{"compound": "Mn2PdO4", "space_group": "Imma", "method": "r²SCAN", "net spin moment [μB/atom]": 0.9}
{"compound": "double perovskite La2MgSnO6", "method": "r²SCAN", "net spin moment [μB/atom]": 0.0}
{"compound": "Mg(BH4)2", "space_group": "P42nm", "method": "r2SCAN+rVV10", "net spin moment [μB/atom]": 0.0}
{"compound": "tetragonal Cu6TaNbTe8", "space_group": "P-4m2", "method": "HSEsol", "net spin moment [μB/atom]": 0.0}
{"compound": "BiMnRuO6", "space_group": "P-31c", "method": "r²SCAN", "net spin moment [μB/atom]": 0.0}
{"compound": "Al2GeVO6", "space_group": "R-3", "method": "r²SCAN", "net spin moment [μB/atom]": 0.0}
{"compound": "monoclinic Cr3Hf2Ta2O12", "space_group": "C2/m", "method": "GGA-PBE", "net spin moment [μB/atom]": 0.0}
{"compound": "rhombohedral ordered MgSe0.5S0.5", "space_group": "R-3m", "method": "r²SCAN", "net spin moment [μB/atom]": 0.0}
{"compound": "GdTh2Si6", "space_group": "P6/mmm", "method": "r²SCAN", "net spin moment [μB/atom]": 0.0}
{"compound": "monoclinic Re3B", "space_group": "C2/m", "method": "r²SCAN", "net spin moment [μB/atom]": 0.0}
{"compound": "Rb2AgFeCl6", "space_group": "C2/m", "method": "r2SCAN+U+rVV10", "net spin moment [μB/atom]": 0.0}
{"compound": "KBaCd3As3", "space_group": "P4/nmm", "method": "r²SCAN", "net spin moment [μB/atom]": 0.0}
{"compound": "Cu2Cd Laves phase", "space_group": "P63/mmc", "method": "r²SCAN", "net spin moment [μB/atom]": 0.0}
{"compound": "monoclinic Pb2Th5O12", "space_group": "C2/m", "method": "GGA-PBEsol", "net spin moment [μB/atom]": 0.0}
{"compound": "rhombohedral Th2Fe11Co6", "space_group": "R-3m", "method": "r²SCAN", "net spin moment [μB/atom]": 2.0}
{"compound": "HfSnF6", "space_group": "Fm-3m", "method": "r²SCAN", "net spin moment [μB/atom]": 0.0}